Computed values

formula  symmetry  theory  remark  heat of formation [eV atom⁻¹]  experimental value
WMoAl4  F222  DFT-PBE  -  -0.1  -
InYSc4N6  C2/m  PET-MAD-S 1.6 (machine-learned potential)  -  -1.8  -
SnZr2Hf2S10  R-3m  DFT (LDA)  doubtful: it includes the strain energy of another functional's geometry  -1.4  -
VKO2S  P4mm  LAK  doubtful: it includes the strain energy of another functional's geometry  -2.0  -
BeAu  Pm-3m  PET-MAD-S 1.6 (machine-learned potential)  -  -0.1  -
CrCuNI  R3m  DFT (LDA)  not the ground state  0.0  -
ordered Ge0.5Sn0.5O2  I4_1md  MS2  doubtful: it includes the strain energy of another functional's geometry  -1.7  -
Cr3Mn2O8  P6_3mc  PBE+U  -  -2.1  -
Ge6SiC3  R3m  vdW-DF2  -  0.4  -
nickel monoaluminide (NiAl)  P2_13  DFT (LDA)  doubtful: it includes the strain energy of another functional's geometry  -0.6  NiAl (β′, Pm-3m): formation enthalpy -118 kJ/mol (298 K)
WTiN2  Pmm2  SevenNet-l3i5 (machine-learned potential)  -  -0.9  -
K2Ge2Cl3Br3  P-4m2  PET-OMAD-S (machine-learned potential)  -  -1.2  -
MnFeCoNi9  P4mm  DFT-PBEsol  -  -0.1  -
Zr2InSe3  P-3m1  PET-OMat-S (machine-learned potential)  -  -1.0  -
Ga6CuRu  P-6m2  DFT (LDA)  doubtful: it includes the strain energy of another functional's geometry  -0.1  -
Nb2EuO6  P4/mmm  SevenNet-0 (machine-learned potential)  -  -2.8  -
Co2IrTa  P4/mmm  DFT-PBEsol  -  -0.4  -
AlGa2Sb3  P3m1  PET-MAD-S 1.6+D3(BJ) (machine-learned potential)  -  -0.2  -
Ta2CaLi2O7  I4/mmm  DFT-r2SCAN  -  -3.1  -
Bi9CoNd5  P4/n  DFT-PBE  -  -0.5  -
GaIn5N4As2  P31m  BLYP  -  0.0  -
HgMnFeO4  Pc  PBE+U  -  -1.4  -
RuCrCl3Br3  R3  MACE-MPA-0 (machine-learned potential)  doubtful: it includes the strain energy of another functional's geometry  -0.8  -
maldonite (BiAu2)  -  DFT-PBEsol  -  -0.1  -
SrLa2FeO6  R-3  DFT-PBEsol  -  -2.7  -
ZrTiPb2O6  P4/mmm  DFT (LDA)  doubtful: it includes the strain energy of another functional's geometry  -2.7  -
PbSi7C8  P3m1  PET-OMat-S (machine-learned potential)  -  0.1  -
AlBN2  Pmma  DFT (LDA)  doubtful: it includes the strain energy of another functional's geometry  -1.2  -
LaVO2S  P4/mmm  DFT-PBEsol  -  -2.3  -
BaCaFeH6  F-43m  DFT-PBE  -  -0.5  -
MgAl2ZrO6  P4/mmm  MACE-MPA-0 (machine-learned potential)  -  -2.8  -
Sn2TiHfS8  C2/m  MACE-MPA-0+D3(BJ) (machine-learned potential)  -  -1.0  -